DFT results

When an ordered monolayer of the sulfonic acid C6H6O3S (R-SO3H → RSO3* + H*, R = phenyl, H* on a surface anion) on bare rutile TiO2(110) (3.49 molecules per nm², 2 per cell) is calculated with r2SCAN+rVV10 on rev-vdW-DF2 geometries (remark: not checked against measurements; sensitive to the slab's thickness), the per-molecule reaction energy ΔEr (from the uncoated surface and gaseous reactant, ΔEr < 0 favorable) is -2.44 eV.
When an ordered monolayer of the phosphonic acid C6H7O3P (R-PO(OH)2 → RPO3H* + ½ H2, R = phenyl) on theta-TaN(0001) terminated by Ta (areal density 4.48 nm⁻², 2-molecule supercell) is calculated with BEEF-vdW on rev-vdW-DF2 geometries (remark: not checked against measurements; the uncoated surface has a lower, rebuilt form; a packing with broken molecules is lower, so the layer may not last), the per-molecule reaction energy ΔEr (from the uncoated surface and gaseous reactant, ΔEr < 0 favorable) is -2.96 eV.
When an ordered monolayer of the phosphonic acid C2H7O3P (R-PO(OH)2 → RPO3H* + H*, R = ethyl, H* on a surface anion) on bare (10-10) surface of AlN (areal density 4.32 nm⁻², 2-molecule supercell) is calculated with r2SCAN+rVV10 on rev-vdW-DF2 geometries (remark: not checked against measurements; protons moved, so the layer isn't quite the equation's product; the molecules pull a cation off the surface, and may etch it), the per-molecule reaction energy ΔEr (from the uncoated surface and gaseous reactant, ΔEr < 0 favorable) is -6.17 eV.
When an ordered monolayer of the amine C18H39N (R-NH2 → RNH2*, R = octadecyl) on clean aluminum (111) surface (areal density 3.63 nm⁻², 1-molecule supercell) is calculated with BEEF-vdW on rev-vdW-DF2 geometries (remark: not checked against measurements; a thicker slab binds a little more weakly), the per-molecule reaction energy ΔEr (from the uncoated surface and gaseous reactant, ΔEr < 0 favorable) is -1.77 eV.
We ran optB88-vdW on rev-vdW-DF2 geometries on an ordered monolayer of the alcohol C10H5F17O (R-OH → RO* + H*, R = 1H,1H,2H,2H-perfluorodecyl, H* on a surface anion) on bare tetragonal SrTiO3(001), TiO2-ended (3.3 molecules per nm², 1 per cell) (remark: not checked against measurements) and found that its per-molecule reaction energy ΔEr (from the uncoated surface and gaseous reactant, ΔEr < 0 favorable) is -2.56 eV.
We ran BEEF-vdW on rev-vdW-DF2 geometries on an ordered monolayer of the carboxylic acid C13H23F3O2 (R-COOH → RCOO* + ½ H2, R = 12,12,12-trifluorododecyl) on clean cobalt (0001) surface (areal density 4.76 nm⁻², 1-molecule supercell) (remark: not checked against measurements) and found that its per-molecule reaction energy ΔEr (from the uncoated surface and gaseous reactant, ΔEr < 0 favorable) is -1.47 eV and its work function of the surface without the monolayer is 5.14 eV.
We ran optB88-vdW on rev-vdW-DF2 geometries on an ordered monolayer of the phosphonic acid C11H25O4P (R-PO(OH)2 → RPO3H* + H*, R = 11-hydroxyundecyl, H* on a surface anion) on bare (10-10) surface of GaN (areal density 2.43 nm⁻², 2-molecule supercell) (remark: not checked against measurements; protons moved, so the layer isn't quite the equation's product) and found that its per-molecule reaction energy ΔEr (from the uncoated surface and gaseous reactant, ΔEr < 0 favorable) is -6.43 eV.
When an ordered monolayer of the phosphonic acid C7H9O3P (R-PO(OH)2 → RPO3H* + H*, R = benzyl, H* on a surface anion) on (001) face of bare monoclinic HfO2 (areal density 3.79 nm⁻², 2-molecule supercell) is calculated with rev-vdW-DF2 (remark: not checked against measurements; the surface may rebuild to a lower form; includes a rearrangement of the surface), the per-molecule reaction energy ΔEr (from the uncoated surface and gaseous reactant, ΔEr < 0 favorable) is -3.72 eV and the ΔE_rxn per unit area (vs uncoated surface + gas, negative if exothermic) is -14.1 eV/nm².
We ran r2SCAN+rVV10 on rev-vdW-DF2 geometries on an ordered monolayer of the sulfonic acid C12H26O3S (R-SO3H → RSO3* + ½ H2, R = dodecyl) on clean nickel (111) surface (areal density 3.21 nm⁻², 1-molecule supercell) (remark: not checked against measurements) and found that its per-molecule reaction energy ΔEr (from the uncoated surface and gaseous reactant, ΔEr < 0 favorable) is -2.42 eV and its work function of the surface without the monolayer is 5.02 eV.
When an ordered monolayer of the alkyne C12H5F17 (R-C≡CH → RCC* + ½ H2, R = 1H,1H,2H,2H-perfluorodecyl) on clean copper (100) surface (areal density 2.63 nm⁻², 1-molecule supercell) is calculated with rev-vdW-DF2 (remark: not checked against measurements), the per-molecule reaction energy ΔEr (from the uncoated surface and gaseous reactant, ΔEr < 0 favorable) is -1.77 eV, the ΔE_rxn per unit area (vs uncoated surface + gas, negative if exothermic) is -4.7 eV/nm² and the work function of the surface without the monolayer is 4.81 eV.
We ran r2SCAN+rVV10 on rev-vdW-DF2 geometries on an ordered monolayer of the phosphonic acid C6H2F5O3P (R-PO(OH)2 → RPO3H* + H*, R = pentafluorophenyl, H* on a surface anion) on (001) face of bare monoclinic WO3 (areal density 1.84 nm⁻², 1-molecule supercell) (remark: not checked against measurements; protons moved, so the layer isn't quite the equation's product) and found that its per-molecule reaction energy ΔEr (from the uncoated surface and gaseous reactant, ΔEr < 0 favorable) is -2.32 eV.
We ran r2SCAN+rVV10 on rev-vdW-DF2 geometries on an ordered monolayer of the carboxylic acid C7H5F9O2 (R-COOH → RCOO* + ½ H2, R = 1H,1H,2H,2H-perfluorohexyl) on bare (100) surface of TiN (areal density 3.2 nm⁻², 2-molecule supercell) (remark: not checked against measurements) and found that its per-molecule reaction energy ΔEr (from the uncoated surface and gaseous reactant, ΔEr < 0 favorable) is -3.01 eV and its work function of the surface without the monolayer is 2.79 eV.
When an ordered monolayer of the alcohol C4H10O (R-OH → RO* + H*, R = butyl, H* on a surface anion) on bare (100) surface of MgO (areal density 3.79 nm⁻², 1-molecule supercell) is calculated with rev-vdW-DF2 (remark: not checked against measurements; protons moved, so the layer isn't quite the equation's product), the per-molecule reaction energy ΔEr (from the uncoated surface and gaseous reactant, ΔEr < 0 favorable) is -0.98 eV and the ΔE_rxn per unit area (vs uncoated surface + gas, negative if exothermic) is -3.7 eV/nm².
When an ordered monolayer of the amine C18H39N (R-NH2 → RNH2*, R = octadecyl) on clean titanium (0001) surface (areal density 4.49 nm⁻², 1-molecule supercell) is calculated with optB88-vdW on rev-vdW-DF2 geometries (remark: not checked against measurements; r2SCAN+rVV10's magnetism here may be an artefact; without spin, though the layer may be magnetic), the per-molecule reaction energy ΔEr (from the uncoated surface and gaseous reactant, ΔEr < 0 favorable) is -3.19 eV.
We ran BEEF-vdW on rev-vdW-DF2 geometries on an ordered monolayer of the sulfonic acid C10H5F17O3S (R-SO3H → RSO3* + ½ H2, R = 1H,1H,2H,2H-perfluorodecyl) on bare RuAl(110) (3.19 molecules per nm², 2 per cell) (remark: not checked against measurements; r2SCAN+rVV10's magnetism here may be an artefact) and found that its per-molecule reaction energy ΔEr (from the uncoated surface and gaseous reactant, ΔEr < 0 favorable) is -2.28 eV and its work function of the surface without the monolayer is 4.91 eV.
We ran optB88-vdW on rev-vdW-DF2 geometries on an ordered monolayer of the aminosilane C16H37NSi (O-H* + R-SiMe2(NMe2) → O-SiMe2R* + HNMe2, R = dodecyl) on Si(111), with one OH on each top Si atom (2.23 molecules per nm², 2 per cell) (remark: not checked against measurements) and found that its per-molecule reaction energy ΔEr (from the uncoated surface and gaseous reactant, ΔEr < 0 favorable) is -2.04 eV.
We ran rev-vdW-DF2 on an ordered monolayer of C6H6O (R-OH → RO* + ½ H2, R = phenyl) on bare Ag(111) (4.63 molecules per nm², 2 per cell) (remark: not checked against measurements) and found that its per-molecule reaction energy ΔEr (from the uncoated surface and gaseous reactant, ΔEr < 0 favorable) is -0.20 eV, its ΔE_rxn per unit area (vs uncoated surface + gas, negative if exothermic) is -0.9 eV/nm² and its work function of the surface without the monolayer is 4.78 eV.
We ran rev-vdW-DF2 on an ordered monolayer of the carboxylic acid C7H5F9O2 (R-COOH → RCOO* + ½ H2, R = 1H,1H,2H,2H-perfluorohexyl) on clean molybdenum (110) surface (areal density 3.58 nm⁻², 1-molecule supercell) (remark: not checked against measurements; a carboxylate has bent over, and binds through its carbon too) and found that its per-molecule reaction energy ΔEr (from the uncoated surface and gaseous reactant, ΔEr < 0 favorable) is -2.71 eV and its ΔE_rxn per unit area (vs uncoated surface + gas, negative if exothermic) is -9.7 eV/nm².